First-principles data

## La6P2Te3S in C2/m
r2SCAN+rVV10 results
nearest-neighbour bond length d(La–P): 2.95 Å
nearest-neighbour bond length d(La–S): 2.97 Å
nearest-neighbour bond length d(La–Te): 3.26 Å

## Zr3Cr2Mn7 in R-3m
r2SCAN results
mean Bader effective charge Q_B of Zr: 1.27 e
mean Bader effective charge Q_B of Cr: -0.17 e
mean Bader effective charge Q_B of Mn: -0.49 e